First-principles data

Task: estimate the PBEsol result for a cluster of 4 Rh atoms on α-cristobalite SiO2(101) terminated by 2.4 OSi(CH3)3 and 2.4 OH groups per square nanometer (minimum-energy configuration found, non-reacted with the surface) (remark: the same calculation in r2SCAN+rVV10 missed its lab check; an atom lies within the surface; may include a change of the surface itself; rests on an intact structure that is metastable against reacting with the surface).
Answer: cluster binding energy per atom vs. separated adatoms on the surface (positive = bound) 1.21 eV and energy cost of splitting off one atom as an isolated adatom 2.68 eV

Q: What does PBEsol give for adsorbed Sn cluster of size n = 4 on Cu(111) (minimum-energy configuration found, non-reacted with the surface) (remark: the same calculation in r2SCAN+rVV10 missed its lab check; a larger cell may hold a lower, longer shape)?
A: The cluster binding energy per atom vs. separated adatoms on the surface (positive = bound) is 0.38 eV, the energy cost of splitting off one atom as an isolated adatom is 0.61 eV and the fragmentation energy, N → 2 + 2 atoms, both fragments adsorbed is 0.76 eV.

Q: What does r2SCAN+rVV10 give for a 5-atom Cu cluster on Si(100)-(2×1), with one NH2 and one H on each dimer, and every NH2 on the same side of the row (lowest form found, unreacted with the surface) (remark: this method missed its lab check; an atom lies within the surface; may include a change of the surface itself; includes the cost of raising sunken adatoms to the surface; rests on an intact structure that is metastable against reacting with the surface)?
A: The cluster binding energy per atom vs. separated adatoms on the surface (positive = bound) is 0.70 eV and the energy cost of splitting off one atom as an isolated adatom is 1.04 eV.

Q: What does r2SCAN+rVV10 give for the clean TiN(100) surface with an adsorbed Sn_2 cluster (minimum-energy configuration found, non-reacted with the surface) (remark: this method missed its lab check)?
A: The cluster binding energy per atom vs. separated adatoms on the surface (positive = bound) is 0.20 eV, the energy cost of splitting off one atom as an isolated adatom is 0.39 eV and the average energy per atom needed to remove all atoms of the cluster from the surface to vacuum as free atoms is 3.21 eV.

Q: What does HSE06+D3(BJ)//r2SCAN+rVV10 give for Rh4 cluster adsorbed on monolayer MoTe2 (minimum-energy configuration found, non-reacted with the surface) (remark: the same calculation in r2SCAN+rVV10 missed its lab check; the program warned about an electronic state)?
A: The cluster binding energy per atom vs. separated adatoms on the surface (positive = bound) is 0.51 eV, the average energy per atom needed to remove all atoms of the cluster from the surface to vacuum as free atoms is 3.39 eV and the fragmentation energy, N → 2 + 2 atoms, both fragments adsorbed is -0.77 eV.

Task: estimate the rev-vdW-DF2 result for Ni2 cluster adsorbed on monolayer MoSe2 (minimum-energy configuration found, non-reacted with the surface) (remark: the same calculation in r2SCAN+rVV10 missed its lab check; rests on an intact structure that is metastable against reacting with the surface).
Answer: cluster binding energy per atom vs. separated adatoms on the surface (positive = bound) -0.06 eV, energy cost of splitting off one atom as an isolated adatom -0.12 eV and energy per atom above the bulk-metal reference 1.93 eV

Q: What does rev-vdW-DF2 give for W6 cluster on freestanding monolayer MoS2 with one in 16 top S atoms missing (minimum-energy configuration found, non-reacted with the surface) (remark: the same calculation in r2SCAN+rVV10 missed its lab check; each separated part has a vacancy of its own)?
A: The cluster binding energy per atom vs. separated adatoms on the surface (positive = bound) is 0.96 eV.

Task: estimate the PBEsol result for a cluster of 4 Cu atoms on the bare monoclinic HfO2(-111) surface (minimum-energy configuration found, non-reacted with the surface) (remark: the same calculation in r2SCAN+rVV10 missed its lab check).
Answer: cluster binding energy per atom vs. separated adatoms on the surface (positive = bound) 1.18 eV, energy cost of splitting off one atom as an isolated adatom 1.81 eV, energy per atom above the bulk-metal reference 1.43 eV, average energy per atom needed to remove all atoms of the cluster from the surface to vacuum as free atoms 2.64 eV and fragmentation energy, N → 2 + 2 atoms, both fragments adsorbed 0.87 eV